Simulation summary

C12H11N3O7 (space group P-1); r2SCAN with spin–orbit coupling; valence-band spin splitting: 0.00 meV; valence-band spin-splitting constant: 0.00 eV Å; CB spin splitting: 0.00 meV; linear spin-splitting coefficient of the conduction band: 0.00 eV Å
CaIn2Te4 (space group I422); r2SCAN with spin–orbit coupling; valence-band spin splitting: 16 meV; CB spin splitting: 0.00 meV; linear spin-splitting coefficient of the conduction band: 0.10 eV Å
AgInW2O8 (space group #13); r2SCAN with spin–orbit coupling; valence-band spin splitting: 0.00 meV; valence-band spin-splitting constant: 0.00 eV Å; CB spin splitting: 0.00 meV; linear spin-splitting coefficient of the conduction band: 0.00 eV Å
BiInSe (space group #62); r2SCAN with spin–orbit coupling; valence-band spin splitting: 0.00 meV; valence-band spin-splitting constant: 0.00 eV Å; CB spin splitting: 0.00 meV; linear spin-splitting coefficient of the conduction band: 0.00 eV Å
Tl2ZnGeS4 (space group #121); r2SCAN with spin–orbit coupling; valence-band spin splitting: 0.00 meV; CB spin splitting: 0.00 meV
Cs3NaSi4 (space group Cmcm); r2SCAN with spin–orbit coupling; valence-band spin splitting: 0.00 meV; valence-band spin-splitting constant: 0.00 eV Å; CB spin splitting: 0.00 meV; linear spin-splitting coefficient of the conduction band: 0.00 eV Å
CsScH2As2O8 (space group #14); r2SCAN with spin–orbit coupling; valence-band spin splitting: 0.00 meV; valence-band spin-splitting constant: 0.00 eV Å; CB spin splitting: 0.00 meV; linear spin-splitting coefficient of the conduction band: 0.00 eV Å
CePtCl6 (space group #12); r2SCAN with spin–orbit coupling; valence-band spin splitting: 0.00 meV; valence-band spin-splitting constant: 0.00 eV Å; CB spin splitting: 0.00 meV; linear spin-splitting coefficient of the conduction band: 0.00 eV Å
Fr2RbTaPo4 (space group #121); r2SCAN with spin–orbit coupling; valence-band spin splitting: 1 meV; valence-band spin-splitting constant: 0.10 eV Å; CB spin splitting: 4 meV; linear spin-splitting coefficient of the conduction band: 0.15 eV Å
C16H22N2O20P4Zn3 (space group P-1); r2SCAN with spin–orbit coupling; valence-band spin splitting: 0.00 meV; valence-band spin-splitting constant: 0.00 eV Å; CB spin splitting: 0.00 meV; linear spin-splitting coefficient of the conduction band: 0.00 eV Å
CH3NH3SnBr3 (space group #6); r2SCAN with spin–orbit coupling; valence-band spin splitting: 20 meV; valence-band spin-splitting constant: 0.89 eV Å; CB split-off energy: 0.46 eV; CB spin splitting: 61 meV; linear spin-splitting coefficient of the conduction band: 1.4 eV Å
Cs4BiSbCl12 (space group #141); r2SCAN with spin–orbit coupling; valence-band spin splitting: 0.00 meV; valence-band spin-splitting constant: 0.00 eV Å; CB spin splitting: 0.00 meV; linear spin-splitting coefficient of the conduction band: 0.00 eV Å
CaC2 (space group #139); r2SCAN with spin–orbit coupling; valence-band spin splitting: 0.00 meV; valence-band spin-splitting constant: 0.00 eV Å; CB spin splitting: 0.00 meV; linear spin-splitting coefficient of the conduction band: 0.00 eV Å
K2Li2SnTe4 (space group #42); r2SCAN with spin–orbit coupling; valence-band spin splitting: 32 meV; CB spin splitting: 0.00 meV; linear spin-splitting coefficient of the conduction band: 0.14 eV Å
Cs2NaInP2 (space group #72); r2SCAN with spin–orbit coupling; valence-band spin splitting: 0.00 meV; valence-band spin-splitting constant: 0.00 eV Å; CB spin splitting: 0.00 meV; linear spin-splitting coefficient of the conduction band: 0.00 eV Å
Sr2Cu2ZrSe5 (space group #12); r2SCAN with spin–orbit coupling; valence-band spin splitting: 0.00 meV; valence-band spin-splitting constant: 0.00 eV Å; CB spin splitting: 0.00 meV; linear spin-splitting coefficient of the conduction band: 0.00 eV Å
LiRaRhF6 (space group #149); r2SCAN with spin–orbit coupling; valence-band spin splitting: 68 meV; CB spin splitting: 28 meV
RbReCl4 (space group #63); r2SCAN with spin–orbit coupling; valence-band spin splitting: 0.00 meV; valence-band spin-splitting constant: 0.00 eV Å; CB spin splitting: 0.00 meV; linear spin-splitting coefficient of the conduction band: 0.00 eV Å
KTlSnF6 (space group P-31c); r2SCAN with spin–orbit coupling; valence-band spin splitting: 0.00 meV; valence-band spin-splitting constant: 0.00 eV Å; CB spin splitting: 0.00 meV; linear spin-splitting coefficient of the conduction band: 0.00 eV Å
Ca2Sn2Se5 (space group #36); r2SCAN with spin–orbit coupling; valence-band spin splitting: 8 meV; CB spin splitting: 8 meV; linear spin-splitting coefficient of the conduction band: 0.37 eV Å
ZrOF2 (space group #29); r2SCAN with spin–orbit coupling; valence-band spin splitting: 0.00 meV; CB spin splitting: 13 meV
LiSc(CO3)2 (space group R-3); r2SCAN with spin–orbit coupling; valence-band spin splitting: 0.00 meV; valence-band spin-splitting constant: 0.00 eV Å; CB spin splitting: 0.00 meV; linear spin-splitting coefficient of the conduction band: 0.00 eV Å
LiH2AsO4 (space group #33); r2SCAN with spin–orbit coupling; valence-band spin splitting: 1 meV; CB spin splitting: 0.00 meV
NaGe3SbTe5 (space group #160); r2SCAN with spin–orbit coupling; valence-band spin splitting: 77 meV; CB spin splitting: 0.00 meV